First-principles data

the defect cluster of two Y impurities and one adjacent vacancy (CN = 4 vacant site) in polar-phase HfO2 with Δμ(O) = −2 eV was studied in VASP (HSE06 single points, Freysoldt) (remark: Fermi level 2 eV below the conduction edge), where its E^f equals 2.30 eV.